First-principles data

[DD-r²SCANH] orthorhombic cesium lead bromide, -1.6% uniaxial strain parallel to [010]: calculated minimum direct band gap = 4.930 eV
[DFT (r2SCAN)] Co2HfGa in P4/mmm, +3% biaxial strain in the (001) plane (remark: doubtful: the cells may be in different spin or electronic states, so their differences needn't come from the stated change; without LO-TO splitting): top zone-centre optical mode = 239 cm⁻¹
[DFT-PBEsol] NRu₂ in R3̄m, 8 GPa: density of electronic states g(E) within roughly 0.2 eV on either side of the Fermi level = 0.985 states/eV per atom, avg. Fermi velocity vF = 4.668 10⁵ m/s
[MACE-MPA-0 (machine-learned potential)] Al₃Ga₂InSb₆ in P3m1, 4 GPa: atomic volume = 28.8 A^3/atom
[DFT (r2SCAN)] AgAlLaY in F4̄3m, at the lattice parameters of MgLaYAl: calculated bandgap = 0.00 eV
[AM05] NaLuRuH6 in F-43m, +6.75% shear strain between [110] and [001]: strain energy = 6.659 meV/atom, shearing stress = 3.434 GPa
[DFT-PBEsol] GaMg₄Zn₃ in P4/mmm (remark: without LO-TO splitting): top zone-centre optical mode = 235 cm⁻¹
[DFT (r2SCAN)] AsCdNa in P6̄m2: enthalpy of formation = -0.38 eV per atom
[HISS] Au₂PtZn₃ in P4/mmm: density of electronic states g(E) within roughly 0.2 eV on either side of the Fermi level = 0.212 states/eV per atom
[CHGNet 0.3.0 (machine-learned potential)] HgLaMg₂P₃ in P6₃/mmc, +1.2% uniaxial strain parallel to [112̄0]: strain energy = 0.483 meV/atom, uniaxial stress (+ tensile, − compressive) = 0.569 GPa
[hybrid DFT (HSE06)] AgBr₃Pb in Pm: calculated bandgap = 3.36 eV
[EAM (force field)] Al₂Co₃W in P4/mmm, ε_biax = +1.5% in the (001) plane, all other strains zero (remark: doubtful: it relaxed to a cell whose proportions differ from the given one's by over 8%): lowest q = 0 optical phonon frequency ν_opt (minus sign if imaginary) = 83.82 cm⁻¹
[DFT-PBEsol] Na2AcYS4 in P2/m, at 4.5 GPa: lowest q = 0 optical phonon frequency ν_opt (minus sign if imaginary) = 58.83 cm⁻¹
[AM05] LaNbO₆Sr₂ in C2/m (remark: doubtful): electron effective mass m* = 0.86 m_e
[PBEsol+D3] AgCaNaS₄Sn in I4̄ (remark: doubtful: it includes the strain energy of another functional's geometry): enthalpy of formation = -0.94 eV per atom
[LAK] Ga₃IrLa in I4mm: atomic volume = 20.7 A^3/atom
[HISS] CdTe₅Zn₄ in R3m (remark: without LO-TO splitting): top zone-centre optical mode = 202 cm⁻¹
[DFT-PBEsol] GaHO₃Sr₂ in I4mm: mh* (harmonic average over directions) = 1.312 m_e, VRH shear modulus G = 54.70 GPa, Hill-averaged Young's modulus = 138.9 GPa, C11 = 178.3 GPa, C12 = 78.95 GPa
[DFT-PBEsol] AlAs₃GaIn₂P in Cm, (001) in-plane biaxial strain of +2% (remark: without LO-TO splitting): top zone-centre optical mode = 337 cm⁻¹
[DFT (r2SCAN)] PbCd2SeS2 in Cm: enthalpy of formation = -0.67 eV per atom
[PBEsol+D3(BJ)] AgO₂Sb in C2/c: orientationally averaged electronic relative permittivity εr,∞ = 6.083, zero-frequency electronic refractive index (directional average) = 2.466
[DFT-PBEsol] Ca2ZnO2ClBr in I4mm: mh* (harmonic average over directions) = 0.701 m_e, VRH shear modulus G = 30.39 GPa, Hill-averaged Young's modulus = 75.87 GPa, C11 = 145.2 GPa, C12 = 85.61 GPa
[revPBE0] Al₄GaInP₆ in P3m1, (0001) in-plane biaxial strain of -3%: calculated minimum direct band gap = 3.286 eV
[SevenNet-0 (machine-learned potential)] CoIrSc₃Sn in I4/mmm: transverse wave speed cT in a polycrystalline solid = 1.947 km s⁻¹, ΘD (elastic) = 247.0 K